DFT results

| Compound | Space group | Case | Method | Volume [Å³ per atom] |
|---|---|---|---|---|
| tetragonal W3MoO12 | P4/mmm | at 6 GPa | LDA | 13.3 |
| orthorhombic CrW3C2N2 | Fmm2 | biaxially strained by -1.2% in the (001) plane | r2SCAN | 9.6 |